{"compound": "Ag3SbF12", "space_group": "#2", "system": "Cl substitutional on F (Cl_F) (site 2 of 6), 1 in 24", "method": "MS-PBEl", "remark": "doubtful: it includes the strain energy of another functional's geometry", "substitution energy [eV]": 1.1}
{"compound": "La2TeH4", "space_group": "#166", "system": "P substitutional on Te (P_Te), 14.3% P", "method": "ωB97X", "net spin moment of the cell [μB]": 1, "largest spin moment on one atom [μB]": 0.327}
{"compound": "ordered In0.6Ga0.4As0.8Sb0.2", "space_group": "#160", "system": "Hg substitutional on Ga (Hg_Ga) (site 2 of 2), 1 in 8", "method": "PBEsol+D3(BJ)", "remark": "doubtful: it includes the strain energy of another functional's geometry", "substitution energy [eV]": 0.9}
{"compound": "ordered ZrBr2.5Cl0.5", "space_group": "#38", "system": "Ti substitutional on Zr (Ti_Zr), 1 in 8", "method": "SevenNet-l3i5+D3(BJ) (machine-learned potential)", "substitution energy [eV]": 0.4}